Calculated properties

According to PBEsol, the (010) face of TiRuO4 (titanium ruthenium oxide) [Cmmm, orthorhombic] (6.6 Å thick film) has a magnetic moment of 0.2 μB/atom.
At the PBE level, Mg4TeSSe2 [I-42m, tetragonal] shows a formation energy of -1.1 eV/atom.
At the r2SCAN+D3(BJ) level, a neutral Bi vacancy (V_Bi) in sodium bismuth titanate [R3, rhombohedral] (40-atom host supercell) shows a net spin moment of the cell of 1 μB and a largest spin moment on one atom of 0.198 μB.
At the LDA level, InAlNSb (11-20) [P3m1, trigonal] (3.9 Å thick film) shows an electron affinity of 3.8 eV.